DFT results

r2SCAN+rVV10 with independent particles and HSE06's gap, at long wavelengths run on Sn₃F₈ (tritin octafluoride) (P2₁/c, monoclinic) finished: long-wave birefringence by independent particles = 0.043, long-wave refractive index by independent particles = 1.72
r2SCAN+rVV10 with independent particles and r2SCAN+rVV10's gap, at long wavelengths run on BiSBr (bismuth sulfobromide) (Pnma, orthorhombic) finished: long-wave birefringence by independent particles = 0.155, long-wave refractive index by independent particles = 2.96
r2SCAN with independent particles and HSE06's gap, at long wavelengths run on Sb₄O₅ (Imm2, orthorhombic) finished: long-wave birefringence by independent particles = 0.003, long-wave refractive index by independent particles = 2.16
r2SCAN+rVV10 with independent particles and HSE06's gap, at long wavelengths run on Tc4O11F6 (P-1) finished: long-wave birefringence by independent particles = 0.306, long-wave refractive index by independent particles = 2.20